PdSi [P2₁3, no. 198]
functional: r2SCAN
density of states N(E) averaged over approximately EF ± 0.2 eV: 0.293 states/eV per atom

HfPtSi₂ (010) surface [Pmc2₁, no. 26], thickness t = 13.6 Å
functional: r2SCAN
density of states N(E) averaged over approximately EF ± 0.2 eV: 0.498 states/eV per atom

TaWGe₂Si₂, (100)-oriented slab, ~8 Å thick, indexed on the ordered crystal's axes, outermost Ge replaced by Pt
functional: PBE
density of states N(E) averaged over approximately EF ± 0.2 eV: 0.667 states/eV per atom

LiAg2 [P-3m1], (0001) surface, 20.6 Å film
functional: PBE
density of states N(E) averaged over approximately EF ± 0.2 eV: 0.286 states/eV per atom

GeBiTe₂ (112̄0) surface [R3̄m, no. 166], thickness t = 8.3 Å
functional: BLYP
remark: doubtful
density of states N(E) averaged over approximately EF ± 0.2 eV: 0.463 states/eV per atom

ZrTiSi₂ (010) surface [Pmc2₁, no. 26], thickness t = 10.3 Å
functional: LDA
density of states N(E) averaged over approximately EF ± 0.2 eV: 0.722 states/eV per atom

K [Im-3m], (110) surface, 7.5 Å film
functional: r2SCAN
density of states N(E) averaged over approximately EF ± 0.2 eV: 0.839 states/eV per atom

Zr₂TaC₂N [I4/mmm, no. 139]
functional: r2SCAN
density of states N(E) averaged over approximately EF ± 0.2 eV: 0.269 states/eV per atom

MgPt2Al, (001) film, about 10 Å thick (on the ordered crystal's own axes)
functional: WC
remark: doubtful
density of states N(E) averaged over approximately EF ± 0.2 eV: 0.402 states/eV per atom

hexagonal close-packed Tc (0001) surface, thickness t = 17.6 Å
functional: PBEsol
density of states N(E) averaged over approximately EF ± 0.2 eV: 0.837 states/eV per atom

Cu, (0001)-oriented slab, approximately 8 Å thick, with Pd on the outermost Cu sites
functional: PBEsol
density of states N(E) averaged over approximately EF ± 0.2 eV: 0.414 states/eV per atom

gamma-MoC (112̄0) surface, thickness t = 8.7 Å
functional: PBEsol
density of states N(E) averaged over approximately EF ± 0.2 eV: 0.458 states/eV per atom

VO₂(R), (001) face, thickness t = 8.2 Å
functional: revPBE
density of states N(E) averaged over approximately EF ± 0.2 eV: 0.489 states/eV per atom

Ti3MoCN [Imm2], (010) surface, 6.3 Å film
functional: PBE+rVV10L
density of states N(E) averaged over approximately EF ± 0.2 eV: 0.644 states/eV per atom

CoPdGe (100) surface [P4/nmm, no. 129], thickness t = 8.9 Å
functional: optB88-vdW
density of states N(E) averaged over approximately EF ± 0.2 eV: 0.993 states/eV per atom
spin polarization near the Fermi level: -47.65 %
highest spin moment of any atom: 1.066 μ_B

Re₂B (101) surface [I4/mcm, no. 140], thickness t = 7.0 Å
functional: LDA
density of states N(E) averaged over approximately EF ± 0.2 eV: 0.614 states/eV per atom

ThGe₂ (100) surface [Cmmm, no. 65], thickness t = 6.0 Å
functional: r2SCAN
density of states N(E) averaged over approximately EF ± 0.2 eV: 0.858 states/eV per atom

PdNi [R-3m], (11-20) surface, 6.7 Å film
functional: PBE
density of states N(E) averaged over approximately EF ± 0.2 eV: 1.644 states/eV per atom
spin polarization near the Fermi level: -76.48 %
highest spin moment of any atom: 0.885 μ_B

TiMoN (100) surface [I4̄m2, no. 119], thickness t = 8.5 Å
functional: PBE
density of states N(E) averaged over approximately EF ± 0.2 eV: 0.752 states/eV per atom

NbW (010) surface [Cmme, no. 67], thickness t = 9.1 Å
functional: PBEsol
density of states N(E) averaged over approximately EF ± 0.2 eV: 0.852 states/eV per atom

WAs [I41md], (110) surface, 3.5 Å film
functional: AM05
density of states N(E) averaged over approximately EF ± 0.2 eV: 1.109 states/eV per atom

Mo₂Cr (110) surface [I4/mmm, no. 139], thickness t = 8.7 Å
functional: WC
remark: doubtful
density of states N(E) averaged over approximately EF ± 0.2 eV: 1.044 states/eV per atom

Ti₂HfCN₂ (010) surface [Imm2, no. 44], thickness t = 8.7 Å
functional: PBEsol
density of states N(E) averaged over approximately EF ± 0.2 eV: 0.284 states/eV per atom

TiNbRu₄Al₂ (101̄0) surface [R3̄m, no. 166], thickness t = 6.2 Å
functional: r2SCAN
density of states N(E) averaged over approximately EF ± 0.2 eV: 0.587 states/eV per atom

Y2Al3As2 [C2/m], (001) surface, 21.0 Å film
functional: LDA
density of states N(E) averaged over approximately EF ± 0.2 eV: 0.339 states/eV per atom

khatyrkite (Al₂Cu), (101) face, thickness t = 7.6 Å
functional: PBE
density of states N(E) averaged over approximately EF ± 0.2 eV: 0.371 states/eV per atom

MgSb₂ (010) surface [P2₁/m, no. 11], thickness t = 4.0 Å
functional: optB88-vdW
density of states N(E) averaged over approximately EF ± 0.2 eV: 0.444 states/eV per atom

pyrite-type CuSe₂ (001) surface, thickness t = 12.1 Å
functional: PBE
density of states N(E) averaged over approximately EF ± 0.2 eV: 0.572 states/eV per atom

PtCu₂ (112̄0) surface [P3̄m1, no. 164], thickness t = 6.7 Å
functional: PBEsol
density of states N(E) averaged over approximately EF ± 0.2 eV: 0.639 states/eV per atom

W₂GeSi₃ (110) surface [P4mm, no. 99], thickness t = 4.6 Å
functional: rev-vdW-DF2
remark: doubtful
density of states N(E) averaged over approximately EF ± 0.2 eV: 0.742 states/eV per atom

Cu₂Al₃, (0001)-oriented slab, approximately 10 Å thick, with Ir on the outermost Al sites
functional: PBEsol
density of states N(E) averaged over approximately EF ± 0.2 eV: 0.585 states/eV per atom

CoNiSi₄ [R3̄m, no. 166]
functional: PBE
density of states N(E) averaged over approximately EF ± 0.2 eV: 0.188 states/eV per atom